DFT results

r2SCAN+rVV10 gives the (0001) surface plane of 2H-niobium diselenide (Se-terminated, with Nb beneath) a cleavage energy of 23.5 meV/Å² and a tensile surface stress averaged over directions of 0.1 N/m.

r2SCAN+rVV10 gives the (0001) surface plane of rhombohedral Bi₆GeTe₁₀ (space group #166) (Te-terminated, with Bi, Te, Bi, Te, Te, Bi, Te and Ge beneath) a cleavage energy of 19.7 meV/Å² and a tensile surface stress averaged over directions of 0.2 N/m.

r2SCAN+U+rVV10 gives the (0 0 1) surface plane of orthorhombic VOCl (vanadium(III) oxychloride) (space group #59) (Cl-terminated, with V beneath) a cleavage energy of 15.4 meV/Å² and a tensile surface stress averaged over directions of 0.1 N/m.

r2SCAN+rVV10 predicts that the (001) surface of AgSb2F12 (space group P-1) (ending in F over F and SbF) (remark: The electron affinity lies outside the usual range, so it may be wrong) has a cleavage energy of 17.6 meV/Å² and a tensile surface stress averaged over directions of 0.0 N/m.

r2SCAN+rVV10 gives the (0001) surface plane of skippenite (Bi₂TeSe₂) (space group #166) (Se-terminated, with Bi beneath) a cleavage energy of 19.3 meV/Å² and a tensile surface stress averaged over directions of 0.2 N/m.

r2SCAN+rVV10 predicts that the (001) surface of C2H7GdO8S (space group P-1) (ending in H over H) has a cleavage energy of 32.1 meV/Å², a filled surface states above valence top of 0.12 eV and a tensile surface stress averaged over directions of 0.3 N/m.

r2SCAN+rVV10 gives the (0 0 1) surface plane of monoclinic Al₄P₆S₁₈ (space group #5) (terminated by 9 S, with 3 P beneath) a cleavage energy of 17.5 meV/Å² and a tensile surface stress averaged over directions of -0.1 N/m.

r2SCAN+rVV10 predicts that the (0 0 1) surface plane of orthorhombic MoZnTeO₆ (space group #18) (terminated by 2 O, with Mo beneath) has a cleavage energy of 34.2 meV/Å² and a tensile surface stress averaged over directions of 0.1 N/m.

r2SCAN+rVV10 predicts that the (0 0 1) surface plane of tetragonal AlPd₅I₂ (space group #139) (I-terminated, with 2 Pd beneath) has a cleavage energy of 25.1 meV/Å² and a tensile surface stress averaged over directions of 0.2 N/m.

r2SCAN+rVV10 gives the (0001) surface plane of trigonal Ga₂Mg₂Se₅ (space group #164) (Se-terminated, with Ga beneath) a cleavage energy of 16.0 meV/Å² and a tensile surface stress averaged over directions of 0.1 N/m.

r2SCAN+rVV10 gives the (0 0 1) surface plane of tetragonal NbF₄ (niobium tetrafluoride) (space group #139) (F-terminated, with NbF₂ beneath) a cleavage energy of 29.3 meV/Å² and a tensile surface stress averaged over directions of -0.3 N/m.

r2SCAN+rVV10 gives the (0 0 1) surface plane of monoclinic HfS₃ (hafnium trisulfide) (space group #11) (terminated by 2 S, with Hf beneath) a cleavage energy of 21.4 meV/Å² and a tensile surface stress averaged over directions of 0.0 N/m.